First-principles data

[LAK] GeBi2Se2Te2 in R3m (remark: doubtful: it includes the strain energy of another functional's geometry): ΔH_f = -0.09 eV per atom
[r2SCAN meta-GGA] BeCo in Pm-3m, Cu substituting for Be, 1 in 16 (remark: doubtful): total magnetic moment per cell = 10.9 μ_B
[GGA-PBEsol] Ge3C (100) in P-4m2, thickness t = 9.1 Å: specific surface energy = 0.94 J/m2
[RPBE] ScAlN2 in R-3m, (10-10) surface, 3.5 Å film: ionisation energy = 4.18 eV
[PBE+D3] BaSrBi in Imm2, (100) surface, 10.3 Å film (remark: doubtful: it includes the strain energy of another functional's geometry): specific surface energy = 0.62 J/m2
[DFT-LDA] ordered GeS0.5Se0.5 in Pmc21, 2D form, 3L (remark: doubtful): E_vac − E_CBM = 3.93 eV
[DFT-LDA] Ga3B3As5N in P31m (remark: doubtful: it includes the strain energy of another functional's geometry): mixing enthalpy with respect to P3m1 GaBN2 and P3m1 GaBAs2 = -44.24 meV/atom
[r2SCAN meta-GGA] MgHg2S3 (11-20) in P3m1, thickness t = 4.1 Å: ionisation energy = 6.14 eV
[PBE0@PBE] baddeleyite-type TaNO (001), thickness t = 10.3 Å: theoretical band-gap energy = 3.80 eV; vs experimental value: bulk TaNO (P21/c): band gap = 2.29 eV
[HSE06@PBE] Al6C3SeS2, (10-10) thin film, approximately 10 Å in thickness, {11-20}-oriented with respect to the parent hexagonal axes: ionisation energy = 5.31 eV
[HSE06@PBE] H2CdO2 in P-3m1, 2D form, 1L nanosheet: E_vac − E_CBM = 1.83 eV
[WC] Zr6CN5 in Cmmm: average DOS within approximately ±0.4 eV of the Fermi level = 0.288 states/eV per atom
[DFT-LDA] Sb2SeS2, 2D form (remark: doubtful): ionisation energy = 5.25 eV
[DFT-LDA] Sc2AlN3 (10-10) in P-3m1, thickness t = 8.1 Å (remark: doubtful: it includes the strain energy of another functional's geometry): specific surface energy = 3.47 J/m2
[WC] B1 zirconium(III) nitride (001), thickness t = 6.8 Å: vacuum work function = 2.21 eV; vs experimental value: ZrN (Fm-3m): work function = 3.9 eV
[GGA-PBE] BaMg2Sb2 (10-11) in P-3m1, thickness t = 14.9 Å: specific surface energy = 0.63 J/m2
[rev-vdW-DF2] IrPtGe2 (100) in Pmn21, thickness t = 5.5 Å (remark: doubtful: it includes the strain energy of another functional's geometry): specific surface energy = 1.67 J/m2
[RPBE] Sr2SnTiO6 in Fm-3m: ΔH_f = -2.46 eV per atom
[DFT-LDA] Ni2Al5 in P63/mmc, neutral Al antisite on the Ni site (12-fold site), 28 atoms per supercell: average DOS within approximately ±0.4 eV of the Fermi level = 0.340 states/eV per atom
[RPBE+D3(BJ)] InAs (indium monoarsenide), (110) thin film, approximately 9 Å thick, with N on the outermost As sites: ionisation energy = 4.72 eV
[HSEsol] Ga2AlAs3 (100) in I-4m2, thickness t = 4.1 Å: ionisation energy = 5.88 eV
[HSE06@PBE] Pt2O2SeS in Pm: theoretical band-gap energy = 0.87 eV
[GGA-PBE] MnP-type vanadium monoarsenide (001), thickness t = 6.3 Å: average DOS within approximately ±0.2 eV of the Fermi level = 0.850 states/eV per atom
[MACE-MPA-0+D3(BJ) (machine-learned potential)] ordered Cd0.2Zn0.8S in Cm, neutral vacant S site (site 2 of 5), pure-element reservoirs, 30-atom supercell: E_f = 4.04 eV